Co8Rh [I4/mmm], (100) slab, 7.5 Å thick layer by DFT (r2SCAN) → total magnetic moment per atom 1.78 μB per atom
InIrY4 [F-43m], rhodium-for-iridium substitution (RhIr), 1 out of 4 by DFT-PBEsol → substitutional energy 0.14 eV
BaMg2S3 [Immm] by hybrid DFT (HSE06) → calculated largest energy gap near the Fermi level 2.936 eV, calculated HOMO-LUMO gap 2.936 eV
BeCdSe2 [Pmn21], (100) surface, 5.8 Å film by mTASK → ionization energy 6.12 eV
GaIn5P6 [Cm], neutral phosphorus vacancy (VP) (site 4 of 6), 36-atom host supercell, chemical potentials taken from the elemental phases by hybrid DFT (HSE06) (remark: doubtful: it includes the strain energy of another functional's geometry) → E_f 3.29 eV
C2Ga2Mo3Ti [P3m1], tungsten-for-molybdenum substitution (WMo) (site 2 of 3), 1 out of 12 by DFT-PBEsol → substitutional energy 0.36 eV
Ba8Te2SeSI4 [Immm] by DFT (r2SCAN) → D(E) averaged from about 0.4 eV below to about 0.4 eV above EF 0.390 states/eV per atom, ΔH_mix relative to Ba4TeSI2 (Cmmm) and Ba4TeSeI2 (Cmmm) 0.487 meV per atom
C3HfMoTa2 [R3m], lead-for-tantalum substitution (PbTa) (site 1 of 2), 1 out of 8 by r²SCAN+SOC (remark: doubtful: it includes the strain energy of another functional's geometry) → substitutional energy 3.64 eV
AlCo2Fe [Fm-3m], manganese-for-cobalt substitution (MnCo), 1 out of 16 by DFT (LDA) → D(E) averaged from about 0.4 eV below to about 0.4 eV above EF 0.738 states/eV per atom, DOS spin polarization near EF -23.82 %, total spin magnetic moment of the cell 37.27 Bohr magnetons, maximum local spin moment 2.654 Bohr magnetons
Mo8Ti [C2/m], (100) slab, 6.0 Å thick layer by EAM (force field) → surface formation energy 2.81 J m⁻²
Sn4Ti7 [R-3m], (10-11) slab, 9.5 Å thick layer by DFT (r2SCAN) → mean nearest-neighbour distance 2.756 Å, film thickness measured between the outermost atomic centers 8.049 Å, smallest interatomic separation 2.714 Å
PdPt2Si4 [R-3m], (10-11) slab, 9.9 Å thick layer by DFT-PBEsol → surface formation energy 1.17 J m⁻²
yttrium fluoroselenide (YSeF) [P6_3/mmc], (10-10) slab, 3.5 Å thick layer by HISS+SOC → conduction band minimum below the vacuum level 3.16 eV
Fe4Ni2Pd [P-1] by r²SCAN+rVV10 → total magnetic moment per atom 1.92 μB per atom
AgPt5Rh3 [Fmm2] by hybrid DFT (HSE06) → mean atomic volume 14.8 Å³ per atom
Fe4GaHf5 [P4/mmm] by DFT-PBEsol → D(E) averaged from about 0.2 eV below to about 0.2 eV above EF 0.541 states/eV per atom, modulus of rigidity (Hill average) 63.54 GPa, Young's modulus E in the Hill approximation 169.1 GPa, stiffness matrix element C11 269.4 GPa, stiffness matrix element C12 95.27 GPa, stiffness matrix element C13 136.9 GPa